DFT results

Sr<sub>2</sub>HfMnO<sub>6</sub> (P4/mmm, tetragonal)
functional: PBEsol
remark: not the ground state
volume: 12.4 Å3/atom

Fe<sub>5</sub>Co<sub>2</sub>Pd<sub>2</sub>Mn (Amm2, orthorhombic)
functional: PBEsol
volume: 11.9 Å3/atom